First-principles data

InGaZnO4 in the amorphous state, Ga atom (with a share of the trapped electrons; neighbours O at 1.81, 1.86 and 1.92 Å; nearest metal In at 2.59 Å; 2.5 Å from the defect) at interstitial H (charge -1; as a hydroxyl; nearest metals Zn at 2.4 Å, Zn at 2.5 Å, Ga at 2.5 Å, Ga at 2.5 Å and In at 2.8 Å) by DFT (r2SCAN) (remark: a learned potential made the glass; metals trap two of the electrons, and in HSE06 such forms are almost never as stable as charge +1) -> s-electron gain inside the atomic sphere vs. the same atom with no defect 0.08
amorphous GaZnO_x (Ga/Zn = 1/5), Zn atom (with a share of the trapped electrons; neighbours O at 1.92 and 2.00 Å; nearest metal Ga at 2.34 Å; 4.21 Å from the defect) at an O vacancy holding one H (charge -1; as H on metal; the missing O was bonded to 2 Ga and 1 Zn; nearest metals Ga at 1.7 Å, Zn at 1.8 Å, Ga at 2.5 Å, Zn at 3.1 Å and Zn at 3.3 Å) by DFT (r2SCAN) (remark: a learned potential made the glass; metals trap two of the electrons, and in HSE06 such forms are almost never as stable as charge +1) -> s-electron gain inside the atomic sphere vs. the same atom with no defect 0.13
a-In–Ga–Zn–O with cation ratio In:Ga:Zn = 2:1:2, In atom (with a share of the trapped electrons; neighbours O at 2.12, 2.17, 2.20 and 2.25 Å; nearest metal In at 2.87 Å; 2.12 Å from the defect) at an O vacancy holding one H (charge -1; as H on metal; the missing O was bonded to 3 In; nearest metals In at 2.1 Å, In at 2.1 Å, In at 2.2 Å, Ga at 3.3 Å and In at 3.3 Å) by DFT (r2SCAN) (remark: a learned potential made the glass; metals trap two of the electrons, and in HSE06 such forms are almost never as stable as charge +1) -> s-electron gain inside the atomic sphere vs. the same atom with no defect 0.07
amorphous In-Ga-Zn oxide (In:Ga:Zn = 5:1:6), In atom (with a share of the trapped electrons; neighbours O at 2.11, 2.13, 2.16 and 2.65 Å; nearest metal In at 2.78 Å; 4.52 Å from the defect) at interstitial H (charge -1; as a hydroxyl; nearest metals Zn at 2.4 Å, In at 2.6 Å, In at 2.8 Å, In at 2.9 Å and In at 3.1 Å) by DFT (r2SCAN) (remark: a learned potential made the glass; metals trap two of the electrons, and in HSE06 such forms are almost never as stable as charge +1; includes a lasting rearrangement of the glass) -> s-electron gain inside the atomic sphere vs. the same atom with no defect 0.07
amorphous In-Ga-Zn oxide (In:Ga:Zn = 4:1:1), In atom (with a share of the trapped electrons; neighbours O at 2.14, 2.24, 2.27 and 2.31 Å; nearest metal Zn at 2.80 Å; 2.67 Å from the defect) at interstitial H (charge -1; as a hydroxyl; nearest metals In at 2.3 Å, Zn at 2.4 Å, In at 2.5 Å, Zn at 2.5 Å and In at 2.7 Å) by DFT (r2SCAN) (remark: a learned potential made the glass; it may ionize in a larger cell; metals trap two of the electrons, and in HSE06 such forms are almost never as stable as charge +1) -> s-electron gain inside the atomic sphere vs. the same atom with no defect 0.18
a-In–Ga–Zn–O with cation ratio In:Ga:Zn = 4:2:3, In atom (with a share of the trapped electrons; neighbours O at 2.12, 2.13, 2.13 and 2.14 Å; nearest metal In at 2.89 Å; 2.88 Å from the defect) at interstitial H (charge -1; as a hydroxyl; nearest metals Zn at 2.4 Å, Zn at 2.4 Å, Ga at 2.5 Å, Zn at 2.6 Å and Ga at 2.8 Å) by DFT (r2SCAN) (remark: a learned potential made the glass; it may ionize in a larger cell; metals trap two of the electrons, and in HSE06 such forms are almost never as stable as charge +1) -> s-electron gain inside the atomic sphere vs. the same atom with no defect 0.06
a-In–Ga–Zn–O with cation ratio In:Ga:Zn = 2:1:1, In atom (with a share of the trapped electrons; neighbours O at 2.18, 2.27, 2.27, 2.30 and 2.37 Å; nearest metal In at 3.07 Å; 2.76 Å from the defect) at interstitial H (charge -1; as a hydroxyl; nearest metals Ga at 2.5 Å, Ga at 2.6 Å, In at 2.8 Å, Ga at 3.1 Å and Ga at 3.1 Å) by DFT (r2SCAN) (remark: a learned potential made the glass; it may ionize in a larger cell; metals trap two of the electrons, and in HSE06 such forms are almost never as stable as charge +1; includes a lasting rearrangement of the glass) -> s-electron gain inside the atomic sphere vs. the same atom with no defect 0.07